Calculated properties

gaseous Zn(CH3N(CH3)NH)Cl was studied in ωB97X-D3(BJ), where its magnitude of the dipole moment equals 2.17 D.
Within HISS + one-dimensional multiphonon theory with HSE06 coupling, a titanium dopant on a lanthanum site (TiLa) in hexagonal La₂O₃ (μ_tot(q = -1) = 0 μB, μ_tot(q = -2) = 1 μB) (remark: the spin is unsure; a lower electronic state was found; such values missed their lab check badly, and real capture can be far faster) is found to have a direct MPE electron capture cross section at room temperature (initial charge -1) of 1e-17 cm².
Within DFT (PBEsol), cubic NbN (Fm3̄m, No. 225) (uniaxial strain εzz, z ⊥ (100), εxx = εyy = εxy = 0) (remark: in r2SCAN the structure is unstable, or nearly so, even before it's strained) is found to have a true stress σ at a tensile strain of 18% of 35.4 GPa.
Within collision-limit rate theory on ωB97M-V//ωB97X-D3(BJ), gas-phase protolytic ligand exchange between ScBr₃ and CH₃CH(CH₃)OH forming Sc(CH₃CH(CH₃)O)Br₂ and HBr (remark: this method missed its lab check on rates; no saddle was found, and the real rate may be far lower; the pair may be trapped as a complex) is found to have an upper bound on log10(reaction probability per collision) at 100 °C (high-pressure limit) of -1.0, an upper bound on log10(reaction probability per collision) at 200 °C (high-pressure limit) of -1.0, an upper bound on log10(reaction probability per collision) at 300 °C (high-pressure limit) of -1.0 and an upper bound on log10(reaction probability per collision) at 400 °C (high-pressure limit) of -0.9.
Within RPBE//rev-vdW-DF2, the reaction SiH3Cl* → SiH3* + Cl* on Si-terminated MnP-type RhSi(011) (axes b < a < c) precovered with 12.6 Si per nm² (1.58 nm² cell) (remark: the search may have missed a lower arrangement of the layer; the reactant is unbound in this method, so this means little) is found to have an ETS − EIS, with the adsorbed reactant as initial state of 0.71 eV.
A complex of a phosphorus dopant on a silicon site and a missing silicon atom (PSi–VSi) in quartz (SiO₂) (P3₂21, No. 154) (overall spin moment 1 μB when the defect charge is -2, 0 μB when it is -3, metastable arrangement when it is -3) was studied in hybrid DFT (HSE06) (remark: one charge is never the lowest (negative U); an unsure charge correction; one vibration describes it poorly; such values missed their lab check), where its HR factor, q = -2, starting at the q = -3 geometry equals 47, its accepting-mode phonon energy ħΩ for charge state -2, along the -2/-3 configuration coordinate equals 23 meV, its HR factor, q = -3, starting at the q = -2 geometry equals 85, its accepting-mode phonon energy ħΩ for charge state -3, along the -2/-3 configuration coordinate equals 22 meV and its emission bandwidth at 0 K for hole capture by a center of charge -3 equals 0.51 eV.
one Co adatom on adsorbate-free wurtzite ZnO(101̄0) was studied in transition-state theory on r²SCAN+rVV10 (remark: this method missed its lab check on barriers; functionals disagree on its spin), where its adatom hop rate per path along the easy diffusion direction at 25 °C equals 2e+07 s⁻¹, its adatom hop rate per path along the easy diffusion direction at 100 °C equals 2.3e+08 s⁻¹, its adatom hop rate per path along the easy diffusion direction at 250 °C equals 3.6e+09 s⁻¹ and its adatom hop rate per path along the easy diffusion direction at 400 °C equals 1.6e+10 s⁻¹.
An O atom (bonded to 1 Ga and 3 Zn at 1.85 to 2.22 Å) in a-Ga-Zn-O (cation ratio Ga:Zn = 1:5) (quenched structure 3, no defects) was studied in r²SCAN with semicore states (remark: such values missed their lab check; a learned potential made the glass), where its C_Q(¹⁷O) equals 2.67 MHz.
Within rev-vdW-DF2, O adsorbed on Si/Ti-terminated Ti₅Si₃(0001) (O coverage 4.2 atoms/nm² (2 per cell), most weakly bound adatom at its most stable site, the rest staying adsorbed) is found to have a largest O-induced displacement of a host atom (all O atoms in the cell combined) of 0.35 Å and a lattice distortion energy of the host per cell, induced by all O atoms together of 0.67 eV.
Within PW6B95-D3(BJ)//ωB97X-D3(BJ), the gas-phase protolysis TaH3Cp2 + N2H4 → TaH2(NH2NH)Cp2 + H2 (remark: the same calculation in ωB97M-V missed its lab check on transition metals' reaction enthalpies) is found to have a ΔH of reaction at 298 K of 11.8 kJ/mol.
The removal of one surface atom as IrI3(g) on initially bare Ir(100), after adsorbing 10.2 I per nm² (1.18 nm² cell) was studied in RPBE//r²SCAN+rVV10 (remark: not checked against measurements; a rebuilt layer, which a real surface needn't reach; an upper bound), where its minimum removal energy over the sites sampled, any ligands coming from the surface equals 1.63 eV.
Within RPBE on rescaled r²SCAN geometries, Cl trapped at a vacancy of Ni in cubic Ni₃Si (Pm3̄m, No. 221) (Cl with 4 Ni and 4 Si neighbors, including Ni vacancy formation, chemical potentials from gaseous Cl₂ for Cl and the pure element for Ni) (remark: not checked against measurements) is found to have a solution energy E_sol excluding zero-point energy of 3.91 eV and a solution energy including r2SCAN zero-point energy of 3.95 eV.
Within LAK on r²SCAN geometries, an O atom (bonded to 4 In; 3.68 Å from the defect) at interstitial H (charge +1; as a hydroxyl; nearest metals In at 2.8 Å, Zn at 2.8 Å, In at 2.9 Å, Ga at 3.4 Å and In at 3.7 Å) in amorphous mixed oxide of indium, gallium and zinc in the atomic proportions 10:1:1 (remark: such values missed their lab check; a learned potential made the glass; includes a lasting rearrangement of the glass) is found to have a C_Q(¹⁷O) of -2.29 MHz.
Within optB88-vdW//rev-vdW-DF2, the reaction Al(CH3CH(CH2)CH3)Br2* → Al(CH3CH(CH2)CH3)Br* + Br* on Al-terminated D023-ZrAl3(110) (remark: the same calculation in rev-vdW-DF2 missed its lab check) is found to have an ETS − EIS, with the adsorbed reactant as initial state of 0.04 eV and a transition-state level on the energy profile, with the gas-phase reactant as zero of -2.16 eV.
Within rev-vdW-DF2, the reaction SiH3Cl* → SiH2Cl* + H* on Si-terminated tetragonal WSi2(112) precovered with 12.9 O per nm² (1.24 nm² cell) (remark: this method missed its lab check on clean surfaces' barriers; the surface itself rearranges; may include a further rebuilding of the surface; it binds differently on the clean surface; the clean surface's value is doubtful) is found to have a transition-state energy relative to that on the clean surface, both referenced to the gas phase of 0.79 eV.
thermal-mode ALD of Mo₅Si₃, step 1 Mo(CO)₆, step 2 SiH₄, on the Si-terminated Mo₅Si₃(110) growth surface (doses: 10 Pa for 2 s then 100 Pa for 10 s, with 5 s purges) was studied in a mean-field microkinetic model on r²SCAN+rVV10//rev-vdW-DF2 (worse than guessing on published processes) (remark: this model missed its lab check; growth from the precursor alone may be false; the model has no sink for the precursor's carbon, so any that stays limits growth; unlimited, CVD-like growth from an endless supply of gas, off the film's composition), where its net GPC (Mo, 400 °C) equals 0.21 atoms/nm² and its net GPC (Si, 400 °C) equals 0.43 atoms/nm².